DFT results

Calculations on diffusion of the pair of substitutional Sn and a vacancy on Si sites along the (011) twin boundary in C54 TiSi2 (with a the shortest axis and c the longest) with GGA-PBEsol (remark: not checked against measurements) yield an E_seg relative to the same defect in bulk TiSi2 (negative = bound) of -1.12 eV.